Computed values

Within RPBE//r2SCAN+rVV10, the ligand transfer F* + HBr → Br* + HF, which hands Br to a top Zn atom (originally bonded to 4 F and 1 O) on fluorinated wurtzite ZnO(10-10), with 11.9 F per nm² (1.34 nm² cell) (remark: not checked against measurements; the surface is metastable, as it has a lower form) is found to have an adsorption energy before reaction (negative if bound) of 0.29 eV, an energy of reaction between the separated reactants and the separated products of -0.55 eV, an E(adsorbed products) − E(separated reactants) of -0.32 eV and an E_des(product) of -0.23 eV.
The reaction O-SiMe2(NMe2)* + H2O → O-SiMe2(OH)* + HNMe2 (co-reactant's ligand exchange; following O-H* + SiMe2(NMe2)2 → O-SiMe2(NMe2)* + HNMe2; the grafted Si is bonded to one O of the surface) on low-cristobalite SiO2(101) with 4.9 single silanol groups per square nanometre (1.63 nm² supercell) was studied in ωB97M-V//r2SCAN+rVV10 with a CCSD(T) cluster correction (remark: not checked against measurements), where its adsorption energy before reaction (negative if bound) equals -0.69 eV, its E(separated products) − E(separated reactants) equals -0.13 eV, its reaction energy excluding product desorption (separated reactants to adsorbed products) equals -0.40 eV and its energy required to desorb the gaseous product equals 0.27 eV.
The reaction NH3(g) + CH3* → NH2* + CH4(g) (exchange with a surface group; the molecule's H atom bonds to the surface group's C atom, and the rest of the molecule stays on the surface) at a surface In atom next to Ga on otherwise hydrogen-covered GaN(0001) surface (θ_H = 0.75 ML, neighbouring Ga site occupied by H, cell area 1.05 nm²) was studied in rev-vdW-DF2//r2SCAN+rVV10 (remark: not checked against measurements), where its adsorption energy before reaction (negative if bound) equals -1.68 eV, its E(separated products) − E(separated reactants) equals -0.82 eV, its reaction energy excluding product desorption (separated reactants to adsorbed products) equals -1.07 eV and its energy required to desorb the gaseous product equals 0.24 eV.
Within HSE06-D3(BJ)//r2SCAN+rVV10 with a CCSD(T) cluster correction, the etch step Br2(g) → Br (near the surface, with no covalent bond to it) + Br (on its neighbour Si), with none of the surface's bonds parted, where Br isn't free, but shares its unpaired electron with Br, 2.9 Å away (the first reaction of Br2 near the Si-Si back bond of (*Si)2(*SiBr)SiBr) on Si(100)-(2×1), with one Br on each dimer atom (1.18 nm² cell) (remark: not checked against measurements) is found to have an adsorption energy before reaction (negative if bound) of -0.27 eV.
Within ωB97M-V//r2SCAN+rVV10 with a CCSD(T) cluster correction, the reaction SnH4(g) → SnH3* + H* (dissociative adsorption; SnH3 goes to the Ge atom and H to the Si atom) at the two atoms of one dimer (bare Si and bare Ge) on Si(001)-(2×1):H surface, apart from the reacting sites (2.36 nm² supercell) (remark: not checked against measurements) is found to have an adsorption energy before reaction (negative if bound) of -0.67 eV and an E(product) − E(separated reactants) of -2.63 eV.
The reaction PH3(g) → PH2* + H* (dissociative adsorption) at the two atoms of one dimer (bare Si and bare Si) on clean Si(001)-2×1, with one Sn atom just under the site (2.36 nm² cell) was studied in RPBE//r2SCAN+rVV10 (remark: not checked against measurements; the adsorbed state is at another site), where its adsorption energy before reaction (negative if bound) equals -0.71 eV.
The reaction C2H2(g) → C2H2* (addition to dangling bonds; one C atom bonds to each site) at the two atoms of one dimer (bare Ge and bare Ge) on clean Ge(001)-(2×1) (2.56 nm² supercell) was studied in r2SCAN+rVV10 (remark: not checked against measurements), where its adsorption energy before reaction (negative if bound) equals -0.54 eV and its E(product) − E(separated reactants) equals -2.03 eV.
Within r2SCAN+rVV10, the reaction SiH3CH3(g) → SiH2CH3* + H* (dissociative adsorption; SiH2CH3 goes to the C atom and H to the Si atom) at the two atoms of one dimer (bare Si and bare C) on clean Si(001)-(2×1) (2.36 nm² supercell) (remark: not checked against measurements) is found to have an adsorption energy before reaction (negative if bound) of -0.44 eV and an E(product) − E(separated reactants) of -2.31 eV.
The reaction Hf-N-H* + SiH2Cl2 → Hf-N-SiH2Cl* + HCl (next cycle's ligand exchange; following N-H* + HfCl4 → N-HfCl3* + HCl and then N-HfCl3* + NH3 → N-HfCl2(NH2)* + HCl and then N-HfCl2(NH2)* + NH3 → N-HfCl(NH2)2* + HCl and then N-HfCl(NH2)2* + NH3 → N-Hf(NH2)3* + HCl; the grafted Hf is bonded to one N and two NH2 of the surface) on β-Si3N4(0001), surface coverage 6.0 NH2 nm⁻² and 6.0 NH nm⁻² (1.50 nm² supercell) was studied in ωB97M-V//r2SCAN+rVV10 (remark: not checked against measurements), where its adsorption energy before reaction (negative if bound) equals -1.82 eV and its energy of the separated products relative to the separated reactants, at the best site found equals -0.45 eV.
Within RPBE//r2SCAN+rVV10, the reaction NH2* + H2O2 → OOH* + NH3 (surface group's replacement) on amorphous Si2N2O with 1.7 NH2, 3.4 OH and 3.4 NH per nm² (1.18 nm² supercell) (remark: not checked against measurements; one patch of a glass that a learned potential made) is found to have an adsorption energy before reaction (negative if bound) of -0.22 eV and an energy of the separated products relative to the separated reactants, at the best site found of -0.37 eV.
Within RPBE//r2SCAN+rVV10, the reaction SiH3(NiPr2) → SiH3* + NiPr2* (dissociative adsorption) on bare Mo(110) (1.12 nm² cell) (remark: not checked against measurements) is found to have an adsorption energy before reaction (negative if bound) of -0.89 eV, an E(product) − E(separated reactants) of -0.89 eV and an energy of the product at the best site found, relative to the separated reactants of -1.40 eV.
The reaction O-Hf(OMe)3* + H2O → O-Hf(OH)(OMe)2* + MeOH (co-reactant's ligand exchange; following O-H* + Hf(OMe)4 → O-Hf(OMe)3* + MeOH; the grafted Hf is bonded to two O of the surface) on hydroxylated m-HfO2(-111) (2.3 terminal OH nm⁻², 2.3 bridging OH nm⁻²) (1.31 nm² supercell) was studied in ωB97M-V//r2SCAN+rVV10 (remark: not checked against measurements), where its adsorption energy before reaction (negative if bound) equals -1.33 eV, its E(separated products) − E(separated reactants) equals 0.12 eV, its reaction energy excluding product desorption (separated reactants to adsorbed products) equals -0.57 eV and its energy required to desorb the gaseous product equals 0.68 eV.